Simulation summary

According to rSCAN, rock-salt cadmium selenide (remark: doubtful: it includes the strain energy of another functional's geometry) has an energy per atom referenced to the NiAs-type structure of -31.73 meV atom⁻¹.
At the RPA@r²SCAN level, NbS in Fm-3m shows an energy per atom referenced to the NiAs-type structure of 453.0 meV atom⁻¹.